compound & system & method & Cl–Si distance (bond to the surface, before recoil) [Å] & Bader partial charge on the recoil chlorine atom before it is kicked [e] \\
\hline
initially clean Si(100)-p(2×2) (asymmetric dimers) with 0.8 HCl/nm² added & recoil ejection of Cl from the surface, outermost Cl coordinated to 1 Si of the surface, kicked straight out along the normal, lateral cell area 1.18 nm², 0 K & r2SCAN & 2.08 & -0.76 \\